Computed values

[DD-PBE0 on HSE06 geometries] monoclinic HfO2 in P21/c, C on O's site next to Lu on Hf's site, charge +2, spin 1/2, on the O site with 3 Hf at a mean 2.08 Å, about C1 symmetry, nucleus: Hf with 7 O at 2.08 to 2.20 Å, 2.91 Å from the atom with the most spin (remark: the isotropic part lacks core polarization): ¹⁷⁷Hf Fermi contact hyperfine interaction = 19.9 MHz, axial part (A∥ − A_iso)/2 of the ¹⁷⁷Hf hyperfine tensor = 2.13 MHz